Computed values

* (101) surface of α-cristobalite SiO2 with 4.9 single Si-OH groups per nm², reaction O-H* + MoCl5 → O-MoCl4* + HCl at a full inhibitor layer of (dimethylamino)trimethylsilane (bound by SiMe3(NMe2) + H* → SiC3H9* + C2H7N; 2.5 per nm²), in-plane cell area 1.63 nm², pressure of the gas 10 Pa: transition-state theory on HSE06-D3(BJ)//r2SCAN+rVV10 (remark: not checked against measurements; with estimated vibrations) log10 of the site-normalised net rate (s⁻¹) at 250 °C, parallel reactions not considered -14.6, log10 of the site-normalised net rate (s⁻¹) at 400 °C, parallel reactions not considered -11.8, log10 of the site-normalised net rate (s⁻¹) at 550 °C, parallel reactions not considered -10.0
* bare Cu(111) surface, reaction Ru(tmm)(CO)3 → Ru(tmm)(CO)2* + CO* (Ru(tmm)(CO)3 = tricarbonyl(trimethylenemethane)ruthenium) at a full inhibitor layer of hexanethiol (bound by HexSH → C6H13S* + ½ H2; 6.1 per nm²), in-plane cell area 1.48 nm², pressure of the gas 10 Pa: transition-state theory on optB88-vdW//r2SCAN+rVV10 (remark: not checked against measurements; a surface atom is drawn up, over an unknown barrier; from a constrained structure, not a true saddle; the final products' energy is unknown; with estimated vibrations) log10 of the site-normalised net rate (s⁻¹) at 150 °C, parallel reactions not considered -99.0, log10 of the site-normalised net rate (s⁻¹) at 250 °C, parallel reactions not considered -80.3, log10 of the site-normalised net rate (s⁻¹) at 350 °C, parallel reactions not considered -67.6
* bare TiN(100) slab, reaction [C2H3O2]* + RuCpEt(CO)2 → [C2H3O2]Ru(C5H5)Et(CO)* + CO (RuCpEt(CO)2 = dicarbonyl(cyclopentadienyl)(ethyl)ruthenium) at a full inhibitor layer of acetic acid (bound by AcOH → C2H3O2* + ½ H2; 5.6 per nm²), in-plane cell area 1.78 nm², pressure of the gas 10 Pa: transition-state theory on optB88-vdW//r2SCAN+rVV10 (remark: not checked against measurements; from a constrained structure, not a true saddle; the final products' energy is unknown; with estimated vibrations) log10 of the site-normalised net rate (s⁻¹) at 150 °C, parallel reactions not considered -56.2, log10 of the site-normalised net rate (s⁻¹) at 250 °C, parallel reactions not considered -45.9, log10 of the site-normalised net rate (s⁻¹) at 350 °C, parallel reactions not considered -38.8
* Cl/NH-terminated β-Si3N4(0001) (6.0 Cl nm⁻², 6.0 NH nm⁻²), reaction Cl* + HfCp(NMe2)3 → NMe2* + Hf(C5H5)Cl(NMe2)2 (HfCp(NMe2)3 = (cyclopentadienyl)tris(dimethylamido)hafnium), in-plane cell area 1.50 nm², pressure of the gas 10 Pa: transition-state theory on r2SCAN+rVV10 (remark: this method missed its lab check on sticking probabilities) log10 of the site-normalised net rate (s⁻¹) at 150 °C, parallel reactions not considered -32.8, log10 of the site-normalised net rate (s⁻¹) at 250 °C, parallel reactions not considered -27.7, log10 of the site-normalised net rate (s⁻¹) at 350 °C, parallel reactions not considered -24.3, log10 of the site-normalised net rate (s⁻¹) at 450 °C, parallel reactions not considered -21.8
* bare Ru(0001) surface, reaction [C6H6N]* + Hf(MeCp)2Me2 → Me* + [C6H6N]Hf(MeCp)2Me* (Hf(MeCp)2Me2 = dimethylbis(methylcyclopentadienyl)hafnium) at a full inhibitor layer of aniline (bound by aniline → C6H6N* + ½ H2; 1.9 per nm²), less one molecule per cell,, in-plane cell area 1.57 nm², pressure of the gas 10 Pa: transition-state theory on optB88-vdW//r2SCAN+rVV10 (remark: not checked against measurements; from a constrained structure, not a true saddle; the product can fall back, so it assumes a further step that takes 1 s; the true top may be higher; with estimated vibrations) log10 of the site-normalised net rate (s⁻¹) at 150 °C, parallel reactions not considered 2.2, log10 of the site-normalised net rate (s⁻¹) at 250 °C, parallel reactions not considered 1.8, log10 of the site-normalised net rate (s⁻¹) at 350 °C, parallel reactions not considered -0.4
* Si(100)-2×1 fully covered by H–Si–Si–OH dimers with the same orientation along the row, reaction O-H* + Ru(tmm)(CO)3 → O-Ru(CO)3(tmm·H)* (Ru(tmm)(CO)3 = tricarbonyl(trimethylenemethane)ruthenium) at a full inhibitor layer of (dimethylamino)trimethylsilane (bound by SiMe3(NMe2) + H* → SiC3H9* + C2H7N; 3.4 per nm²), less one molecule per cell,, in-plane cell area 1.18 nm², pressure of the gas 10 Pa: transition-state theory on optB88-vdW//r2SCAN+rVV10 (remark: not checked against measurements; the product can fall back, so it assumes a further step that takes 1 s; with estimated vibrations) log10 of the site-normalised net rate (s⁻¹) at 150 °C, parallel reactions not considered -14.0, log10 of the site-normalised net rate (s⁻¹) at 250 °C, parallel reactions not considered -14.0, log10 of the site-normalised net rate (s⁻¹) at 350 °C, parallel reactions not considered -14.0
* amorphous WO3 with 4.1 OH per nm² (a model of tungsten's native oxide), carrying the product of O-H* + Mo(NMe2)4 → O-Mo(NMe2)3* + HNMe2, reaction Mo(NMe2)3* + H2 → MoH(NMe2)2* + HNMe2, in-plane cell area 1.46 nm², pressure of the gas 10 Pa: transition-state theory on rev-vdW-DF2//r2SCAN+rVV10 (remark: not checked against measurements; one patch of a glass that a learned potential made; the precursor's own reaction is doubtful) log10 of the site-normalised net rate (s⁻¹) at 150 °C, parallel reactions not considered -8.6, log10 of the site-normalised net rate (s⁻¹) at 250 °C, parallel reactions not considered -6.5, log10 of the site-normalised net rate (s⁻¹) at 350 °C, parallel reactions not considered -5.1, log10 of the site-normalised net rate (s⁻¹) at 450 °C, parallel reactions not considered -4.1
* amorphous Al2O3 surface bearing 7.2 OH groups per nm², reaction [C2H5O]* + Mo(NtBu)2(NMe2)2 → NMe2* + [C2H5O]Mo(NtBu)2(NMe2) (Mo(NtBu)2(NMe2)2 = bis(tert-butylimido)bis(dimethylamido)molybdenum) at a full inhibitor layer of ethanol (bound by EtOH + OH* → C2H5O* + H2O; 5.4 per nm²), less one molecule per cell,, in-plane cell area 1.11 nm², pressure of the gas 10 Pa: transition-state theory on ωB97M-V//r2SCAN+rVV10 (remark: not checked against measurements; crowded by its periodic images; from a constrained structure, not a true saddle; in the adsorbed product the ligand only bridges to the surface; one patch of a glass that a learned potential made; the constraint may raise the top; the slab has a lower form; with estimated vibrations) log10 of the site-normalised net rate (s⁻¹) at 150 °C, parallel reactions not considered -13.9, log10 of the site-normalised net rate (s⁻¹) at 250 °C, parallel reactions not considered -12.3, log10 of the site-normalised net rate (s⁻¹) at 350 °C, parallel reactions not considered -11.2
* bare W(110) surface, reaction HfCpCl3 → C5H4Cl3Hf* + H* (by C-H scission; HfCpCl3 = trichloro(cyclopentadienyl)hafnium) at a full inhibitor layer of butanethiol (bound by BuSH → C4H9S* + ½ H2; 6.1 per nm²), less one molecule per cell,, in-plane cell area 1.48 nm², pressure of the gas 10 Pa: transition-state theory on r2SCAN+rVV10 (remark: not checked against measurements; assumes that the H is carried off; the inhibitors move aside, over an unknown barrier; the reference layer relaxed to a lower form; with estimated vibrations) log10 of the site-normalised net rate (s⁻¹) at 150 °C, parallel reactions not considered -10.3, log10 of the site-normalised net rate (s⁻¹) at 250 °C, parallel reactions not considered -8.7, log10 of the site-normalised net rate (s⁻¹) at 350 °C, parallel reactions not considered -7.5
* non-crystalline HfO2 with an areal fluorine density of 6.7 atoms nm⁻², reaction [C6H7N]* + HfCl4 → [C6H7N]·HfCl4 at a full inhibitor layer of aniline (bound by aniline → aniline*; 3.3 per nm²), in-plane cell area 1.19 nm², pressure of the gas 10 Pa: transition-state theory on optB88-vdW//r2SCAN+rVV10 (remark: not checked against measurements; an unconfirmed saddle; one patch of a glass that a learned potential made; the slab has a lower form; with estimated vibrations) log10 of the site-normalised net rate (s⁻¹) at 150 °C, parallel reactions not considered -5.8, log10 of the site-normalised net rate (s⁻¹) at 250 °C, parallel reactions not considered -3.7, log10 of the site-normalised net rate (s⁻¹) at 350 °C, parallel reactions not considered -2.2
* bare Pt(111) surface, reaction [C4H7O]* + Hf(NMe2)4 → NMe2* + [C4H7O]Hf(NMe2)3* (Hf(NMe2)4 = tetrakis(dimethylamido)hafnium) at a full inhibitor layer of butanal (bound by butanal → C4H7O* + ½ H2; 5.4 per nm²), less one molecule per cell,, in-plane cell area 1.67 nm², pressure of the gas 10 Pa: transition-state theory on optB88-vdW//r2SCAN+rVV10 (remark: not checked against measurements; from a constrained structure, not a true saddle; the product can fall back, so it assumes a further step that takes 1 s; the reference layer relaxed to a lower form; with estimated vibrations) log10 of the site-normalised net rate (s⁻¹) at 150 °C, parallel reactions not considered -24.1, log10 of the site-normalised net rate (s⁻¹) at 250 °C, parallel reactions not considered -23.0, log10 of the site-normalised net rate (s⁻¹) at 350 °C, parallel reactions not considered -22.3
* Cu2O(100), 5.6 bridging OH per nm², as native-oxide model for Cu, with O-WCl4* from WCl5 + O-H* → O-WCl4* + HCl, reaction WCl4* + H2 → WHCl3* + HCl, in-plane cell area 1.43 nm², pressure of the gas 10 Pa: transition-state theory on optB88-vdW//r2SCAN+rVV10 (remark: not checked against measurements) log10 of the site-normalised net rate (s⁻¹) at 150 °C, parallel reactions not considered -11.7, log10 of the site-normalised net rate (s⁻¹) at 250 °C, parallel reactions not considered -8.7, log10 of the site-normalised net rate (s⁻¹) at 350 °C, parallel reactions not considered -6.7, log10 of the site-normalised net rate (s⁻¹) at 450 °C, parallel reactions not considered -5.2